Computed values

Q: What does optB88-vdW give for YScHf2O7 (C2) (remark: doubtful)?
A: The hole effective mass mh* harmonically averaged over directions is 1.998 m₀.

Task: estimate the LDA result for Al3As2Sb (P3m1).
Answer: hole effective mass mh* harmonically averaged over directions 0.235 m₀, G_VRH 38.39 GPa, modulus of elasticity (Hill average) 96.62 GPa, C11 124.2 GPa and C12 40.49 GPa

Q: What does PBEsol+D3(BJ) give for Al4PAs3 (Pmm2) (-0.8% biaxial strain in the (001) plane) (remark: doubtful)?
A: The hole effective mass mh* harmonically averaged over directions is 0.270 m₀.

Q: What does LDA give for cinnabar-type mercury(II) oxide (P3_121)?
A: The hole effective mass mh* harmonically averaged over directions is 0.978 m₀.

Q: What does PBE+D3(BJ) give for antimony sulfobromide (Pnma)?
A: The hole effective mass mh* harmonically averaged over directions is 0.689 m₀.

Task: estimate the PBEsol result for Sc2PbSnO6 (R-3).
Answer: hole effective mass mh* harmonically averaged over directions 6.169 m₀

Q: What does TASK give for K3TeF (Pm-3m) ((001) in-plane biaxial strain of -1.2%)?
A: The hole effective mass mh* harmonically averaged over directions is 0.952 m₀.

Q: What does PBEsol give for α-silicon nitride (P31c) ((11-20) in-plane biaxial strain of +1.5%)?
A: The hole effective mass mh* harmonically averaged over directions is 1.441 m₀, the strain-induced change in total energy is 6.588 meV atom⁻¹ and the average of the two in-plane principal stresses (tension taken as positive) is 6.675 GPa.